{"formula": "C2H3AuClN", "sg": "P21/m", "case": "at 0.5 GPa", "xc": "r2SCAN+D3(BJ)", "lattice constant a [Å]": 3.851, "lattice constant b [Å]": 6.076, "lattice constant c [Å]": 9.053, "density [g/cm³]": 4.292, "mean distance to the nearest neighbour [Å]": 1.358}
{"formula": "Au1 Y1 Zn4", "sg": "F-43m, cubic", "xc": "HLE17", "reflectance at 589 nm [%]": 73.05, "refractive index at 589 nm": 2.541, "extinction coefficient at 589 nm": 5.018, "refractive index at 193 nm": 0.635, "extinction coefficient at 193 nm": 1.984}
{"formula": "LuInPbCl6", "sg": "P312", "xc": "r²SCAN", "remark": "doubtful", "mean electron mass [electron masses]": 1.29}
{"formula": "Ba2EuSb2", "sg": "P-3m1", "xc": "PET-OMat-S (machine-learned potential)", "volume [Å³ per atom]": 43}